Calculated properties

According to r2SCAN meta-GGA, CsKPdCl4 (space group Pmmm) (-1.5% biaxial strain in the (001) plane) has a strain energy of 1.345 meV atom⁻¹ and an average in-plane stress (tensile positive) of -0.442 GPa.
According to r2SCAN+D3(BJ)+SOC, SnSTe (space group No. 24) (-3% uniaxial deformation along [100]) has a strain energy of 2.008 meV atom⁻¹ and a uniaxial stress σ (positive in tension) of -0.637 GPa.
According to PET-OMat-S (machine-learned potential), Cr2FeAl (space group Pmmm) (+1.2% biaxial strain in the (001) plane) has a strain energy of 2.672 meV atom⁻¹ and an average in-plane stress (tensile positive) of 3.008 GPa.
According to r2SCAN meta-GGA, MgCd4Te5 (space group I-4m2) (-1% biaxial strain in the (001) plane) has a strain energy of 0.866 meV atom⁻¹ and an average in-plane stress (tensile positive) of -0.403 GPa.
According to r2SCAN meta-GGA, chalcopyrite CdGeP2 (space group I-42d) (-1% biaxial strain in the (110) plane) has a strain energy of 2.020 meV atom⁻¹ and an average in-plane stress (tensile positive) of -1.453 GPa.
According to GFN1-xTB (tight binding), GeSiC2 (space group P-4m2) (+2.4% biaxial strain in the (001) plane) has a strain energy of 13.02 meV atom⁻¹ and an average in-plane stress (tensile positive) of 7.220 GPa.
According to PET-OMAD-S (machine-learned potential), PbSnSe2 (space group P4/mmm) (-1.6% biaxial strain in the (001) plane) has a strain energy of 6.201 meV atom⁻¹ and an average in-plane stress (tensile positive) of -2.389 GPa.
According to r2SCAN+rVV10, 2H-WSe2 ([1-100]–[11-20] shear strain: +2.25%) has a strain energy of 2.616 meV atom⁻¹ and a τ_shear of 1.800 GPa.
At the r2SCAN meta-GGA level, Sr2ScNbO6 (space group C2/m) (+1.2% shear strain between [001] and [010]) shows a strain energy of 0.201 meV atom⁻¹ and a τ_shear of 0.422 GPa.
According to GGA-PBEsol, InGa4P3As2 (space group No. 160) (+1.5% [11-20] uniaxial strain, lateral dimensions fixed) has a strain energy of 2.087 meV atom⁻¹ and a uniaxial stress σ (positive in tension) of 1.986 GPa.
At the WC level, wurtzite ZnS (space group No. 186) (-1.5% uniaxial deformation along [1-100]) shows a strain energy of 1.336 meV atom⁻¹ and a uniaxial stress σ (positive in tension) of -1.399 GPa.
At the SevenNet-l3i5 (machine-learned potential) level, CsRb2InBr3Cl (space group Pm) (+0.8% biaxial strain in the (001) plane) shows a strain energy of 0.177 meV atom⁻¹ and an average in-plane stress (tensile positive) of 0.078 GPa.
According to r2SCAN meta-GGA, wolframite-type ScTaO4 (+2% [100] uniaxial strain, lateral dimensions fixed) has a strain energy of 4.202 meV atom⁻¹ and a uniaxial stress σ (positive in tension) of 5.733 GPa.
At the PET-MAD-S 1.6 (machine-learned potential) level, orthorhombic LaTaO4 (biaxially strained by +3% in the (100) plane, cell otherwise fixed) shows a strain energy of 19.13 meV atom⁻¹ and an average in-plane stress (tensile positive) of 7.002 GPa.
According to Hartree-Fock, Cu2ScAlSe4 (space group No. 121) (+1.5% (001) biaxial strain) has a strain energy of 2.451 meV atom⁻¹ and an average in-plane stress (tensile positive) of 1.036 GPa.
According to r2SCAN meta-GGA, hexagonal InGaO3 ([0001]–[11-20] shear strain: +0.75%) has a strain energy of 0.205 meV atom⁻¹ and a τ_shear of 0.763 GPa.
According to SevenNet-0+D3(BJ) (machine-learned potential), Ba2HfS4 (space group No. 139) (-1.5% (001) biaxial strain) has a strain energy of 4.916 meV atom⁻¹ and an average in-plane stress (tensile positive) of -1.997 GPa.
At the r2SCAN meta-GGA level, KGaSe2 (space group No. 15) (+0.8% (001) biaxial strain) shows a strain energy of 0.314 meV atom⁻¹ and an average in-plane stress (tensile positive) of 0.201 GPa.
At the PET-OMAD-S (machine-learned potential) level, MgIn2GeN4 (space group No. 121) (biaxially strained by -1.5% in the (100) plane, cell otherwise fixed) shows a strain energy of 5.970 meV atom⁻¹ and an average in-plane stress (tensile positive) of -4.857 GPa.
According to r2SCAN meta-GGA, PdP2 (space group No. 15) (-0.8% uniaxial deformation along [001]) has a strain energy of 1.051 meV atom⁻¹ and a uniaxial stress σ (positive in tension) of -2.481 GPa.
According to GGA-PBEsol, Na2LiRhH6 (space group No. 164) (biaxially strained by +1.6% in the (0001) plane, cell otherwise fixed) has a strain energy of 1.014 meV atom⁻¹ and an average in-plane stress (tensile positive) of 0.912 GPa.
According to r2SCAN meta-GGA, TiSiC2 (space group No. 156) (-3% [0001] uniaxial strain, lateral dimensions fixed) has a strain energy of 7.843 meV atom⁻¹ and a uniaxial stress σ (positive in tension) of -6.965 GPa.
At the DFT-LDA level, CdZnSSe (space group No. 156) (biaxially strained by -2.4% in the (0001) plane, cell otherwise fixed) shows a strain energy of 13.95 meV atom⁻¹ and an average in-plane stress (tensile positive) of -4.130 GPa.
According to r2SCAN meta-GGA, SnZrCl6 (space group R-3) (+1.6% uniaxial strain along [0001], other dimensions held) has a strain energy of 0.678 meV atom⁻¹ and a uniaxial stress σ (positive in tension) of 0.491 GPa.